Calculated properties

## Mg4SSeTe2 in #6, Bi_Se, 1 out of 4
PBE0 results
calculated energy gap between occupied and unoccupied states: 0.000 eV

## In2AlSb2As in #156, Cd_In (next to 3 As and 1 Sb), with 25% cadmium
r²SCAN results
calculated energy gap between occupied and unoccupied states: 0.000 eV

## Al16As4PN11 in #121
GGA-PBE results
remark: doubtful: the moment doesn't fit the electron count, so bands are partly filled on this k-mesh
calculated energy gap between occupied and unoccupied states: 0.000 eV

## CaPbTe2 in #123, H_i⁰, supercell size: 32 atoms
TPSS results
calculated energy gap between occupied and unoccupied states: 0.000 eV

## GeSb2SeTe3 in #160, Cl_Se, (0001) biaxial strain ε∥ = -1.5% (ordered-cell indexing), 1 of 4 sublattice sites
rVV10 results
calculated energy gap between occupied and unoccupied states: 0.000 eV

## WMo3SeTe7 in #156, V_Te⁰ (site 1 of 7), supercell size: 36 atoms
GGA-PBEsol results
calculated energy gap between occupied and unoccupied states: 0.000 eV

## YScN2 in #12, C_N (next to 2 Sc and 4 Y), with 25% carbon
GGA-PBE results
calculated energy gap between occupied and unoccupied states: 0.000 eV

## W4S3Se5 in P3m1, neutral W vacancy (site 2 of 4), 36-atom cell
vdW-DF-cx results
calculated energy gap between occupied and unoccupied states: 0.000 eV

## SnGeS3Se in #1, As_S (site 1 of 3), 1 out of 18
LDA results
calculated energy gap between occupied and unoccupied states: 0.462 eV

## Ga2Al3Sb4As in Cm, neutral Al interstitial, 30-atom cell
SCAN results
calculated energy gap between occupied and unoccupied states: 0.000 eV

## WMoS3Te in #44, V_Mo⁰ (site 1 of 2), supercell size: 24 atoms
GGA-PBEsol results
calculated energy gap between occupied and unoccupied states: 0.000 eV

## Si2GeSn in #156, H_i⁰, supercell size: 36 atoms
GGA-PBE results
calculated energy gap between occupied and unoccupied states: 0.000 eV

## MgCuO3 in #148
GGA-PBE results
remark: doubtful
calculated energy gap between occupied and unoccupied states: 0.000 eV

## InGa2Sb3 in P3m1
PBE+D3 results
calculated energy gap between occupied and unoccupied states: 0.000 eV

## HfZrS2Te2, As_S (next to 2 Hf and 1 Zr) in a sheet, 1 out of 12
GGA-PBE results
calculated energy gap between occupied and unoccupied states: 0.000 eV
calculated max. energy gap near EF: 0.232 eV

## antifluorite dimagnesium germanide in #225
PW91 results
calculated energy gap between occupied and unoccupied states: 0.162 eV

## Si5C3 in #215
HSE06 results
calculated energy gap between occupied and unoccupied states: 0.000 eV

## InAl2P3 in #156, Al_P⁰ (next to 1 Al and 3 In), supercell size: 24 atoms
GGA-PBE results
calculated energy gap between occupied and unoccupied states: 0.000 eV

## Sb2SeTe2 in #1, Te_Se⁰ (3-fold site), supercell size: 30 atoms
HSE06@PBE results
calculated energy gap between occupied and unoccupied states: 0.080 eV

## Mg4SiGe in #166, +1.6% biaxial strain in the (0001) plane ({111} of the parent cubic lattice)
GGA-PBE results
calculated energy gap between occupied and unoccupied states: 0.083 eV

## InSb in I-4m2, Sn substituting for In, under +1% of biaxial strain in the (001) plane, 12.5% Sn
GGA-PBEsol results
calculated energy gap between occupied and unoccupied states: 0.000 eV

## HfSn3S2Se6 in P3m1, P substituting for Se (site 3 of 6), 1 in 18
PBE+D3(BJ) results
calculated energy gap between occupied and unoccupied states: 0.000 eV

## KFeCl4 in P21/c, Se substituting for Cl (site 2 of 4), 1 in 16
GGA-PBEsol results
calculated energy gap between occupied and unoccupied states: 0.094 eV

## LiAsSe2 in #12, Se_As⁰, supercell size: 32 atoms
GGA-PBE results
calculated energy gap between occupied and unoccupied states: 0.000 eV